Computed values

DFT-PBEsol gives the (010) surface plane of SSeZn2 (Cm) (5.8 Å thick film) an IP of 6.01 eV.

HSE06@PBE gives the (11-20) surface of hexagonal diamond Si (P63/mmc) (3.8 Å film, hydrogen-capped) an IP of 6.09 eV.

PBE0+D3(BJ)-ATM gives the (11-20) surface of CdZnSeTe (R3m) (12.7 Å film) an IP of 5.99 eV.

DFT-PBE predicts that a (11-20) surface slab of Cd2ClP (about 9 Å thick, orientation given in the ordered crystal's axes, with antimony in place of the outermost phosphorus) has an IP of 4.99 eV.

DFT-HSE06 predicts that the (10-10) surface plane of wurtzite AlAs (P63mc) (13.9 Å thick film) has an IP of 5.76 eV. Measurements on AlAs (F-43m) find an ionisation energy of 6 eV.

r²SCAN+rVV10 gives a (10-10) surface slab of scandium aluminum nitride Sc2AlN3 (film thickness ~8 Å, {211}-oriented with respect to the parent cubic axes) an IP of 4.05 eV.

DFT-PBEsol predicts that the (10-10) surface plane of ClHLi2 (R-3m) (3.8 Å thick film) has an IP of 5.53 eV.

DFT-PBE predicts that the (010) surface plane of tantalum oxide Ta2O5 (Cmmm) (19.5 Å thick film) has an IP of 5.56 eV.

DFT-PBE gives the (100) surface of MgO (P42/mnm) (11.1 Å film) an IP of 5.48 eV. As measured, MgO (rock-salt, Fm-3m) has an ionisation energy of 6.7 eV ((100) face).

PBEsol+D3(BJ) predicts that the (110) surface plane of tetragonal GeS2 (I-42d) (9.8 Å thick film) has an IP of 6.32 eV.

DFT-PBE gives the (001) surface plane of zinc tin oxide ZnSnO3 (C2/m) (12.0 Å thick film) an IP of 7.66 eV.

PBE+D3(BJ) gives a 2D form of In2SSe (P3m1) (2-layer stack) (remark: doubtful) an IP of 5.69 eV.

DFT-PBE predicts that the (11-20) surface plane of Al2AsP (R3m) (4.0 Å thick film) has an IP of 5.84 eV.

PW91 predicts that the (11-20) surface plane of tin silicide SnSi2 (P3m1) (slab thickness 4.1 Å, H-passivated) has an IP of 5.12 eV.

PBEsol+D3(BJ) predicts that the (010) surface plane of silver indium bismuth oxide Ag3In2BiO6 (C2/m) (15.3 Å thick film) has an IP of 4.99 eV.

r²SCAN+D4 gives a 2D form of Bi4S3Te3 (C2/m) (2-layer stack) an IP of 5.25 eV.

DFT (LDA) gives a sheet of WSSe (R3m) (3 layers) (remark: doubtful) an IP of 5.83 eV.

PBEsol+D3(BJ) predicts that the (100) surface plane of indium aluminum antimonide In2AlSb3 (I-4m2) (9.1 Å thick film) has an IP of 4.57 eV.

DFT (LDA) predicts that the (110) surface plane of magnesium zinc oxide MgZnO2 (P4/mmm) (4.2 Å thick film) has an IP of 4.69 eV.

DFT (LDA) predicts that the (10-10) surface plane of Al6As5P (P31m) (18.1 Å thick film) has an IP of 5.53 eV.

revTPSS predicts that the (100) surface plane of O2Si (P21) (4.4 Å thick film) has an IP of 8.39 eV. Experimentally, O2Si (amorphous) has an ionisation energy of 9.4 eV.

DFT-HSE06 predicts that a 2D form of BiSbSe2Te (remark: doubtful) has an IP of 5.68 eV.

DFT-PBE predicts that the (010) surface plane of yttrium scandium indium nitride YSc2In2N5 (Imm2) (6.9 Å thick film) has an IP of 3.70 eV.

HSE06@PBE predicts that a 2D form of 2H-S2Sn (P-3m1) (2-layer stack) has an IP of 7.28 eV. Experiment gives S2Sn (P-3m1) an ionisation energy of 6.54 eV.